Calculated properties

crystal; space group; functional; result
RbScO2; P63/mmc; r2SCAN meta-GGA; "lattice thermal conductivity in its best direction at 300 K by the Boltzmann equation in r2SCAN 9.87 W/(m K); free path beyond which half of the heat is carried at 300 K by the Boltzmann equation in r2SCAN 16.6 nm; mean lattice thermal conductivity with one isotope of each element at 300 K by the Boltzmann equation in r2SCAN 9.01 W/(m K)"
calcite-type ScBO3; R-3c; r2SCAN meta-GGA; "lattice thermal conductivity in its best direction at 300 K by the Boltzmann equation in r2SCAN 18.33 W/(m K); free path beyond which half of the heat is carried at 300 K by the Boltzmann equation in r2SCAN 33.0 nm; mean lattice thermal conductivity with one isotope of each element at 300 K by the Boltzmann equation in r2SCAN 18.13 W/(m K)"
KLiTe; P4/nmm; r2SCAN meta-GGA; "lattice thermal conductivity in its best direction at 300 K by the Boltzmann equation in r2SCAN 2.81 W/(m K); free path beyond which half of the heat is carried at 300 K by the Boltzmann equation in r2SCAN 17.3 nm; mean lattice thermal conductivity with one isotope of each element at 300 K by the Boltzmann equation in r2SCAN 2.44 W/(m K); share of the heat-carrying phonons' scattering that is by four-phonon collisions at 300 K by the Boltzmann equation in r2SCAN 17 %; lattice thermal conductivity along a at 300 K by the Boltzmann equation in r2SCAN 2.81 W/(m K); lattice thermal conductivity along b at 300 K by the Boltzmann equation in r2SCAN 2.81 W/(m K)"